Simulation summary

Task: estimate the ωB97M-V/SMD//B3LYP-D4 with no outer waters result for the NbO2(OH)3²⁻ ion in water solution (distorted trigonal bipyramidal, singlet).
Answer: lowest Nb–oxo Wiberg bond index 1.45, max WBI(Nb–O_oxo) 1.47, minimum Nb–OH Wiberg bond order 0.53 and maximum Nb–OH Wiberg bond index 0.61